AcMgSnH (P3m1, No. 156) | r2SCAN+rVV10 | ΔE vs. competing phases 22 meV/atom
AgNbO$_{3}$ (Pmc2$_{1}$, No. 26) | DFT (r2SCAN) | ΔE vs. competing phases 16 meV/atom
Mo6Be2C7 (R3m) | DFT (r2SCAN) | ΔE vs. competing phases 8 meV/atom | E$_{coh}$ 6.48 eV atom⁻¹ | DOS at E$_{F}$ 0.17 per eV per atom
Nd$_{2}$Ti$_{3}$O$_{9}$ (C2/m, No. 12) | DFT (r2SCAN) | ΔE vs. competing phases 26 meV/atom
NaCa$_{2}$N (R$\bar{3}$m, No. 166) | DFT (r2SCAN) | ΔE vs. competing phases 14 meV/atom | DOS at E$_{F}$ 0.31 per eV per atom
Li$_{5}$Hg$_{2}$Bi$_{5}$ (I4mm, No. 107) | r2SCAN+rVV10 | ΔE vs. competing phases 19 meV/atom | DOS at E$_{F}$ 0.27 per eV per atom
WMoSe4 (Pmm2) | r2SCAN+D4 | ΔE vs. competing phases 24 meV/atom
Zr3InB (Pm-3m) | DFT (r2SCAN) | ΔE vs. competing phases 39 meV/atom | DOS at E$_{F}$ 0.55 per eV per atom
Ti4NbC4N (R-3m) | DFT (r2SCAN) | ΔE vs. competing phases 12 meV/atom | DOS at E$_{F}$ 0.27 per eV per atom
Si$_{3}$P$_{2}$ (Imma, No. 74) | DFT (r2SCAN) | ΔE vs. competing phases 44 meV/atom
Th2Si (I4/mcm) | DFT (r2SCAN) | ΔE vs. competing phases 15 meV/atom | DOS at E$_{F}$ 0.58 per eV per atom
PtBeZn (P4/nmm) | DFT (r2SCAN) | ΔE vs. competing phases 84 meV/atom
ZrTiSb (P4/nmm, No. 129) | r2SCAN+rVV10 | ΔE vs. competing phases -53 meV/atom | DOS at E$_{F}$ 0.65 per eV per atom
NaLi$_{2}$H$_{3}$ (Immm, No. 71) | DFT (r2SCAN) | ΔE vs. competing phases 37 meV/atom
InTi$_{4}$N$_{3}$ (P6$_{3}$/mmc, No. 194) | DFT (r2SCAN) | ΔE vs. competing phases 14 meV/atom | E$_{coh}$ 6.01 eV atom⁻¹ | DOS at E$_{F}$ 0.18 per eV per atom
NaNbTe2 (P-6m2) | r2SCAN+rVV10 | ΔE vs. competing phases 17 meV/atom
Sc$_{3}$ZrCu$_{4}$ (Im$\bar{3}$m, No. 229) | DFT (r2SCAN) | ΔE vs. competing phases 20 meV/atom | DOS at E$_{F}$ 0.65 per eV per atom
K$_{2}$PdH$_{2}$ (Fdd2, No. 43) | DFT (r2SCAN) | ΔE vs. competing phases 41 meV/atom
In$_{5}$N$_{3}$ (P3m1, No. 156) | r2SCAN+rVV10 | ΔE vs. competing phases 43 meV/atom | DOS at E$_{F}$ 0.18 per eV per atom
Li$_{2}$Mg$_{2}$HgCd$_{5}$ (Amm2, No. 38) | DFT (r2SCAN) | ΔE vs. competing phases 20 meV/atom | DOS at E$_{F}$ 0.26 per eV per atom
Na$_{2}$AlBS$_{4}$ (C2, No. 5) | r2SCAN+rVV10 | ΔE vs. competing phases 45 meV/atom
RbAuH$_{2}$ (P6$_{3}$/mmc, No. 194) | DFT (r2SCAN) | ΔE vs. competing phases 40 meV/atom
LiInGeTe$_{4}$ (I$\bar{4}$, No. 82) | r2SCAN+rVV10 | ΔE vs. competing phases 29 meV/atom
Li$_{2}$Ti$_{3}$S$_{6}$ (R$\bar{3}$, No. 148) | r2SCAN+rVV10 | ΔE vs. competing phases -5 meV/atom | DOS at E$_{F}$ 0.46 per eV per atom
Li$_{2}$PdAu (I4/mmm, No. 139) | DFT (r2SCAN) | ΔE vs. competing phases -13 meV/atom | E$_{coh}$ 3.17 eV atom⁻¹
WReB (Ima2, No. 46) | DFT (r2SCAN) | ΔE vs. competing phases 29 meV/atom | DOS at E$_{F}$ 0.48 per eV per atom
Cs$_{2}$P$_{2}$S$_{6}$ (Immm, No. 71) | r2SCAN+rVV10 | ΔE vs. competing phases -66 meV/atom
Tl$_{2}$MgSiSe$_{4}$ (Cm, No. 8) | r2SCAN+rVV10 | ΔE vs. competing phases 28 meV/atom
SnWO$_{4}$ (P2$_{1}$/c, No. 14) | r2SCAN+rVV10 | ΔE vs. competing phases 64 meV/atom
Ga$_{2}$IBr (P$\bar{1}$, No. 2) | r2SCAN+D4 | ΔE vs. competing phases 0 meV/atom
V$_{2}$O$_{5}$ (P2$_{1}$2$_{1}$2$_{1}$, No. 19) | DFT (r2SCAN) | ΔE vs. competing phases 35 meV/atom
W$_{2}$TcAsSe$_{5}$ (Cm, No. 8) | optB86b-vdW | ΔE vs. competing phases 47 meV/atom